rVV10 gives a freestanding sheet of monoclinic ordered W₀.₂Mo₀.₈S₂ in Cm, No. 8 (2 monolayers) an energy of cleavage of 0.5 J/m^2.